DFT results

Q: What does MS2 give for YTi2Co3 [P4/mmm, no. 123] (remark: doubtful)?
A: The electronic DOS in a window of about ±0.2 eV centered on the Fermi energy is 0.845 states/eV per atom.

Q: What does r2SCAN give for Ca8Pt [Fm-3m, no. 225] (at the lattice parameters of Ca8Co) (remark: doubtful)?
A: The electronic DOS in a window of about ±0.2 eV centered on the Fermi energy is 0.840 states/eV per atom.

Task: estimate the r2SCAN result for MnPt6Ni [P4/mmm].
Answer: electronic DOS in a window of about ±0.2 eV centered on the Fermi energy 0.913 states/eV per atom, spin polarization near the Fermi level -6.79 % and highest spin magnetic moment among all atomic sites 4.118 μ_B

Q: What does TPSS give for Pd2CuIn [Fm-3m, no. 225]?
A: The electronic DOS in a window of about ±0.2 eV centered on the Fermi energy is 0.407 states/eV per atom and the mean Fermi velocity ⟨v_F⟩ is 8.036 10⁵ m/s.

Q: What does AM05 give for CdIn7 [Fm-3m, no. 225] (remark: doubtful)?
A: The electronic DOS in a window of about ±0.2 eV centered on the Fermi energy is 0.365 states/eV per atom.

Task: estimate the PBEsol result for Zn3SiO [Imma, no. 74].
Answer: electronic DOS in a window of about ±0.2 eV centered on the Fermi energy 0.214 states/eV per atom

Task: estimate the HSE06 result for ZrNbSi2Bi2 [P4mm, no. 99] (under uniaxial strain of +1.2% in the [001] direction) (remark: doubtful).
Answer: electronic DOS in a window of about ±0.2 eV centered on the Fermi energy 0.232 states/eV per atom

Q: What does r2SCAN+rVV10 give for La2PdAs2 [P63/mmc, no. 194]?
A: The electronic DOS in a window of about ±0.2 eV centered on the Fermi energy is 0.183 states/eV per atom.

As measured, VPt3 (phase not stated) has an ordered moment of 1 μB (for V, 1.7 K, atomically ordered).
Q: What does AM05+SOC give for D022 VPt3?
A: The electronic DOS in a window of about ±0.2 eV centered on the Fermi energy is 0.970 states/eV per atom, the highest spin magnetic moment among all atomic sites is 0.492 μ_B and the largest absolute orbital contribution to an atom's magnetic moment is 0.048 μ_B.

Q: What does PBEsol give for Ti3Co2PdSi3 [Cm, no. 8]?
A: The electronic DOS in a window of about ±0.2 eV centered on the Fermi energy is 0.682 states/eV per atom.

Task: estimate the HSE06 result for V3FeN [Cmcm, no. 63].
Answer: electronic DOS in a window of about ±0.2 eV centered on the Fermi energy 0.588 states/eV per atom

Task: estimate the AM05 result for ZnAuAlTe4 [I-4].
Answer: electronic DOS in a window of about ±0.2 eV centered on the Fermi energy 0.788 states/eV per atom

Task: estimate the HSEsol+SOC result for CaCu2Sn2 [Cmcm, no. 63].
Answer: electronic DOS in a window of about ±0.2 eV centered on the Fermi energy 0.278 states/eV per atom

Task: estimate the vdW-DF-cx result for Co4Cu3 [I4/mmm, no. 139].
Answer: electronic DOS in a window of about ±0.2 eV centered on the Fermi energy 0.927 states/eV per atom, spin polarization near the Fermi level -63.44 % and highest spin magnetic moment among all atomic sites 1.487 μ_B

Task: estimate the PBEsol result for Co2AgSb4 [R-3m, no. 166].
Answer: electronic DOS in a window of about ±0.2 eV centered on the Fermi energy 0.465 states/eV per atom, Voigt–Reuss–Hill shear modulus 33.91 GPa, Hill-averaged Young's modulus 91.82 GPa, single-crystal elastic constant C11 155.0 GPa, single-crystal elastic constant C12 89.06 GPa and single-crystal elastic constant C13 76.83 GPa

Task: estimate the PBEsol result for TaNi6Cd [P4/mmm, no. 123] ((001)-plane biaxial strain: -3%).
Answer: electronic DOS in a window of about ±0.2 eV centered on the Fermi energy 0.709 states/eV per atom, E_strain 19.53 meV/atom and mean in-plane stress (negative in compression) -9.033 GPa